{"compound": "fluorite-type CoSi2", "space_group": "Fm-3m", "system": "(111) surface, 12.3 Å film", "method": "PBEsol", "surface energy [J/m²]": 1.73}
{"compound": "tetragonal HfSiO4 (100) surface", "space_group": "P-42_1m", "system": "6.7 Å thick layer", "method": "HSE06", "theoretical smallest direct gap [eV]": 5.144}
{"compound": "tetragonal ordered SrZr0.5Ti0.5O3", "space_group": "P4/m", "method": "PBEsol", "mean electronic relative permittivity": 5.418, "long-wavelength refractive index (mean over directions)": 2.328, "birefringence (extraordinary less ordinary index)": 0.019}
{"compound": "cubic BaCl2 (111) surface", "space_group": "Fm-3m", "system": "12.5 Å thick layer", "method": "PBEsol", "surface energy [J/m²]": 0.20}
{"compound": "orthorhombic IrMoO5", "space_group": "Amm2", "method": "PBE", "volume [Å³ per atom]": 13.2}
{"compound": "orthorhombic LaAg2 (110) surface", "space_group": "Imma", "system": "8.0 Å thick layer", "method": "PBEsol", "surface energy [J/m²]": 1.10}
{"compound": "orthorhombic ordered Sc0.8In0.2N (010) surface", "space_group": "Immm", "system": "9.1 Å thick layer", "method": "SevenNet-0+D3(BJ) (machine-learned potential)", "surface energy [J/m²]": 1.50}
{"compound": "Heusler Co2MnGa (110) surface", "space_group": "Fm-3m", "system": "8.1 Å thick layer", "method": "PBE", "remark": "doubtful", "spin polarisation near the Fermi level [%]": -2.17}